Computed values

amorphous Ga-Zn oxide (Ga:Zn = 1:1), O atom (bonded to 1 Ga and 3 Zn; to 1 Ga and 2 Zn without the defect; 3.03 Å from the defect) at an O vacancy with one H 3.9 Å away (charge -1; as H on metal; the missing O was bonded to 3 Ga; the metals nearest to the vacant site are Ga at 1.3 Å, Ga at 1.5 Å, Zn at 1.8 Å, Zn at 3.2 Å and Zn at 3.3 Å) by r2SCAN (remark: such values missed their lab check; a learned potential made the glass; metals trap two of the electrons) -> quadrupole coupling C_Q of ¹⁷O 4.08 MHz, field-gradient asymmetry η 0.63
non-crystalline Ga-Zn oxide of metal composition Ga:Zn = 1:2, O atom (bonded to 1 Ga and 3 Zn; 3.31 Å from the defect) at interstitial H (charge -1; as a hydroxyl; nearest metals Zn at 2.3 Å, Zn at 2.4 Å, Zn at 2.4 Å, Zn at 2.7 Å and Ga at 2.9 Å) by r2SCAN (remark: such values missed their lab check; a learned potential made the glass; it may ionize in a larger cell; metals trap two of the electrons, and in HSE06 such forms are almost never as stable as charge +1; includes a lasting rearrangement of the glass) -> quadrupole coupling C_Q of ¹⁷O -1.41 MHz, field-gradient asymmetry η 0.86
amorphous In-Ga-Zn oxide (In:Ga:Zn = 1:1:2), O atom (bonded to 2 Ga and 1 Zn; 3.37 Å from the defect) at an O vacancy with one H 2.2 Å away (charge -1; as H on metal; the missing O was bonded to 2 Ga and 1 Zn; the metals nearest to the vacant site are Ga at 1.6 Å, Zn at 1.7 Å, Ga at 2.7 Å, Zn at 3.1 Å and Zn at 3.2 Å) by HSE06 on r2SCAN geometries (remark: such values missed their lab check; a learned potential made the glass; metals trap two of the electrons, and in HSE06 such forms are almost never as stable as charge +1; includes a lasting rearrangement of the glass) -> quadrupole coupling C_Q of ¹⁷O 5.40 MHz
amorphous In-Ga-Zn-O (In:Ga:Zn = 2:1:3), O atom (bonded to 1 In, 1 Ga and 1 Zn; 3.25 Å from the defect) at interstitial H (charge -1; as a hydroxyl; nearest metals Zn at 2.5 Å, Zn at 2.6 Å, In at 2.8 Å, Ga at 3.0 Å and In at 3.2 Å) by HSE06 on r2SCAN geometries (remark: such values missed their lab check; a learned potential made the glass; it may ionize in a larger cell; metals trap two of the electrons, and in HSE06 such forms are almost never as stable as charge +1; includes a lasting rearrangement of the glass) -> quadrupole coupling C_Q of ¹⁷O 5.23 MHz
non-crystalline In-Ga oxide of metal composition In:Ga = 1:5, O atom (neighbours Ga at 1.82 Å (which has 4 O), Ga at 1.86 Å (5 O), Ga at 2.10 Å (5 O); 2.21 Å from the defect) at an O vacancy (charge +2; the missing O was bonded to 3 Ga; nearest metals Ga at 2.0 Å, Ga at 2.0 Å, Ga at 2.3 Å, Ga at 2.8 Å and Ga at 3.0 Å) by LAK on r2SCAN geometries (remark: such values missed their lab check; a learned potential made the glass) -> quadrupole coupling C_Q of ¹⁷O 5.14 MHz, field-gradient asymmetry η 0.56
amorphous In-Ga-Zn oxide (In:Ga:Zn = 3:2:1), O atom (bonded to 3 In and 1 Ga; 3.98 Å from the defect) at an O vacancy with one H 6.8 Å away (charge +1; as H on metal; the missing O was bonded to 2 In, 1 Ga and 1 Zn; the metals nearest to the vacant site are Zn at 1.9 Å, In at 1.9 Å, Ga at 2.3 Å, In at 2.5 Å and In at 3.4 Å) by HSE06 on r2SCAN geometries (remark: such values missed their lab check; a learned potential made the glass; includes a lasting rearrangement of the glass) -> quadrupole coupling C_Q of ¹⁷O 2.25 MHz
amorphous In-Zn oxide (In:Zn = 2:1), O atom (bonded to 3 In; 3.09 Å from the defect) at interstitial H (charge -1; as H on metal; nearest metals In at 1.8 Å, In at 1.9 Å, Zn at 2.6 Å, In at 3.2 Å and Zn at 3.5 Å) by HSE06 on r2SCAN geometries (remark: such values missed their lab check; a learned potential made the glass; usually not the lowest form at this charge) -> quadrupole coupling C_Q of ¹⁷O 5.57 MHz
non-crystalline In-Zn oxide of metal composition In:Zn = 1:2, O atom (bonded to 1 In and 3 Zn at 1.97 to 2.16 Å), undefected host, quenched structure no. 3 by r2SCAN with semicore states (remark: such values missed their lab check; a learned potential made the glass) -> quadrupole coupling C_Q of ¹⁷O -1.72 MHz